DFT results

| Compound | Symmetry | Case | Theory | Remark | Vacancy-induced change in total magnetic moment [Bohr magnetons] |
|---|---|---|---|---|---|
| ilmenite cadmium titanate | No. 148 | neutral vacancy on the O sublattice | r²SCAN | - | 0.00 |
| GaInZn₃O₆ | No. 160 | neutral vacancy on the O sublattice | r²SCAN | - | 0.00 |
| tantalum monoxide | No. 221 | neutral vacancy on the O sublattice | r²SCAN | - | 0.00 |
| sulvanite NbCu₃Te₄ | - | neutral vacancy on the Te sublattice | r2SCAN+rVV10 | - | 0.00 |
| InCd₂CuS₄ | No. 121 | neutral vacancy on the Cu sublattice | r²SCAN | - | 0.00 |
| PZT 25/75 | No. 107 | neutral vacancy on the O sublattice | r²SCAN | - | 0.00 |
| Sn₃Ni₃Li₄Sb₂O₁₆ | No. 8 | neutral vacancy on the O sublattice | r2SCAN+U | - | 0.00 |
| perovskite lanthanum indate | - | neutral vacancy on the La sublattice | r²SCAN | - | 1 |
| Zn₅Ag₅Ca₂ | No. 47 | neutral vacancy on the Ca sublattice | r²SCAN | - | 0.00 |
| LaGdO2 | R-3m | neutral O vacancy | r²SCAN | - | 0.13 |
| In₄Pd₃La₂ | No. 62 | neutral vacancy on the La sublattice | r²SCAN | - | 0.00 |
| CuAsO₄ | No. 15 | neutral vacancy on the O sublattice | r²SCAN | - | 0.00 |
| RuFeEr | No. 74 | neutral vacancy on the Fe sublattice | r2SCAN+rVV10 | 4f moments left out | -3.61 |
| RuFeNd | No. 74 | neutral vacancy on the Fe sublattice | r2SCAN+rVV10 | 4f moments left out | -2.73 |
| Fe₂LaAsN | No. 63 | neutral vacancy on the N sublattice | r²SCAN | - | 0.00 |
| InRh2S4 | Fd-3m | neutral Rh vacancy | r²SCAN | - | 0.00 |